First-principles data

We ran r2SCAN+rVV10//rev-vdW-DF2 on adsorbed CH3CHO on the Ni-terminated (100) surface of δ-Ni2Si (axis convention b < a < c) (remark: the same calculation in rev-vdW-DF2 missed its lab check) and found that its adsorption energy E_ads (negative = bound) is -1.10 eV and its E_f [CH4(g)/H2O(g)/H2(g) reference] is 1.78 eV.

We ran transition-state theory on ωB97M-V//r2SCAN+rVV10 on tetrakis(ethylmethylamido)hafnium adsorbed on amorphous Al2O3 film surface with an areal OH density of 7.2/nm² (in-plane cell area 2.22 nm²) (remark: not checked against measurements; includes a surface proton's move; one patch of a glass that a learned potential made; the slab has a lower form) and found that its Arrhenius activation energy of molecular desorption at 250 °C is 1.59 eV, its lg(k_des/s⁻¹), molecular desorption, T = 150 °C is 3.4, its lg(k_des/s⁻¹), molecular desorption, T = 250 °C is 7.1, its lg(k_des/s⁻¹), molecular desorption, T = 350 °C is 9.5 and its lg(k_des/s⁻¹), molecular desorption, T = 450 °C is 11.3.